Calculated properties

NiSbSn [R-3m, no. 166] was studied in PET-OMat-S (machine-learned potential), where its elastic constant C44 equals 27.88 GPa, its Poisson's ratio (Hill average) equals 0.398, its longitudinal speed of sound in a polycrystal equals 3.567 km/s, its transverse speed of sound in a polycrystal equals 1.470 km/s and its elastic Debye temperature equals 178.7 K.

Within MACE-MPA-0 (machine-learned potential), GaNi2Co2Sb [P-6m2, no. 187] is found to have an elastic constant C44 of 16.70 GPa, a Poisson's ratio (Hill average) of 0.424, a longitudinal speed of sound in a polycrystal of 4.766 km/s, a transverse speed of sound in a polycrystal of 1.726 km/s and an elastic Debye temperature of 249.5 K.

Cu3AgPt2 [P4/mmm, no. 123] was studied in EAM (force field), where its elastic constant C44 equals 72.34 GPa, its Poisson's ratio (Hill average) equals 0.350, its longitudinal speed of sound in a polycrystal equals 3.888 km/s, its transverse speed of sound in a polycrystal equals 1.865 km/s and its elastic Debye temperature equals 262.7 K.

Ti2Co5NiAl4 [I4/mmm] was studied in PET-OMat-S (machine-learned potential), where its elastic constant C44 equals 102.0 GPa, its Poisson's ratio (Hill average) equals 0.304, its longitudinal speed of sound in a polycrystal equals 6.465 km/s, its transverse speed of sound in a polycrystal equals 3.431 km/s and its elastic Debye temperature equals 494.9 K.